- Si0.5Ge0.5(100)-(2×1) with the dangling bond of every dimer atom saturated by one Cl, Hf atom (in C8H24HfN4; bonded to 4 N, and to Cl of the surface) of reacted Hf(NMe2)4 (turned into C8H24ClHfN4 (with Cl from the slab, on Si)), areal coverage of 0.82 per square nanometer: HSE06 ΔSCF on r²SCAN+rVV10 geometries (remark: not checked against measurements; one random arrangement of the alloy; other products may be lower; less sure for a transition metal in a compound) Hf 4f7/2 core-level shift referenced to Hf bound to 4 N in gaseous TDMAH 0.50 eV
- bare monoclinic HfO2(001), surface Hf atom (bonded to 6 O; 0.8 Å below the adsorbate-free surface's top heavy atom) beside intact adsorbed B2H6, coverage 0.95 per nm²: r²SCAN ΔSCF on r²SCAN+rVV10 geometries (remark: its lab check passed, but had no case like this; the surface is metastable, as it has a lower form; at best metastable, as a reacted form is lower; a bond of the surface opens; less sure for a transition metal in a compound) XPS chemical shift of Hf 4f7/2 from the substrate component -0.17 eV, Hf 4f7/2 BE shift from the substrate line (initial-state part only) -0.31 eV, final-state (screening) contribution to the Hf 4f7/2 binding energy shift from the substrate line 0.14 eV
- hydroxylated m-ZrO2(-111) at a bridging OH coverage of 4.5 nm⁻², Hf atom (bonded to 4 N, and to 2 O of the surface) of intact adsorbed Hf(NMe2)4, areal coverage of 0.75 per square nanometer: HSE06 ΔSCF on r²SCAN+rVV10 geometries (remark: not checked against measurements; a bond of the surface opens; less sure for a transition metal in a compound) Hf 4f7/2 core-level shift referenced to Hf bound to 4 N in gaseous TDMAH 0.26 eV
- bare Pd(111), Hf atom (bonded to 4 Cl, and to 3 Pd of the surface) of intact adsorbed HfCl4, coverage 0.95 per nm²: RPBE ΔSCF on r²SCAN+rVV10 geometries (remark: not checked against measurements; less sure for a transition metal in a compound) XPS chemical shift of Hf 4f7/2 vs. Hf bonded to 4 Cl in HfCl4(g) (adsorbate-free surface work function added) -3.25 eV
- trimethylsilylated α-cristobalite SiO2(101) (2.4 OSiMe3/nm², 2.4 OH/nm²), Hf atom (in a molecule with no bond to the surface; bonded to O and 11 C) of intact adsorbed Hf(MeCp)2Me(OMe), areal coverage of 0.61 per square nanometer: r²SCAN ΔSCF on r²SCAN+rVV10 geometries (remark: not checked against measurements; one of several forms of this termination; less sure for a transition metal in a compound) core-level Hf 4f7/2 binding-energy shift (relative to Hf bonded to O and 11 C in gaseous Hf(MeCp)2Me(OMe)) -0.72 eV, initial-state part of the Hf 4f7/2 shift (relative to Hf bonded to O and 11 C in gaseous Hf(MeCp)2Me(OMe)) -0.14 eV, final-state (screening) part of the Hf 4f7/2 shift (relative to Hf bonded to O and 11 C in gaseous Hf(MeCp)2Me(OMe)) -0.58 eV
- a-Ta2O5 (4.7 OH/nm²), Hf atom (in C6H16HfN2; bonded to 2 N, and to 3 O of the surface) of the adsorbed product of the step O-H* + O-Hf(NEtMe)3* → (O)2Hf(NEtMe)2* + HNEtMe (earlier: Hf(NEtMe)4 binds at O-H and loses NEtMe as HNEtMe), areal coverage of 0.79 per square nanometer: PBEsol ΔSCF on r²SCAN+rVV10 geometries (remark: not checked against measurements; one small patch, and a learned potential made the glass; the surface is metastable, as it has a lower form; the product may have lower forms; less sure for a transition metal in a compound) Hf 4f7/2 XPS chemical shift vs. Hf bonded to 4 N in TEMAHf vapor 0.22 eV